| compound | case | functional | remark | Hf 4f7/2 chemical shift referenced to the substrate's own Hf 4f7/2 line [eV] |
|---|---|---|---|---|
| hydroxylated m-HfO2(-111) with terminal and bridging OH coverages of 2.3 and 2.3 nm⁻² | surface Hf atom (bonded to 6 O, and to O of the adsorbate; 1.7 Å below the adsorbate-free surface's top heavy atom) beside the adsorbed product of the step O-H* + O-Hf(OtBu)3* → (O)2Hf(OtBu)2* + tBuOH (earlier: Hf(OtBu)4 binds at O-H and loses OtBu as tBuOH), surface coverage 0.76 nm⁻² | HSE06 ΔSCF on r2SCAN+rVV10 geometries | its lab check passed, but had no case like this; the product may have lower forms; less sure for a transition metal in a compound | 0.31 |